crystal  case  theory  remark  mean adsorption energy per F atom (F taken from gaseous HF minus ½ H2, negative if exothermic) [eV]
layer of atomic F on the Ru/Si-terminated CsCl-type RuSi(110) surface  9.6 F atoms/nm²  rev-vdW-DF2  this method missed its lab check on pure metals; metastable, as a structure with another adatom moved lies lower  -0.65